Calculated properties

r2SCAN+rVV10 run on W(110) + 0.5 ML O (2×1, 3-fold hollow) + 7.1 Cl(ads) per nm², 1.13 nm² slab cell (remark: a rebuilt layer, which a real surface needn't reach; from a provisional projection) finished: ICOHP(Cl-W), mean for added Cl bonded to 3 W = -2.04 eV, average covalent bond order ICOBI between Cl and W for newly added Cl bonded to 3 W = 0.29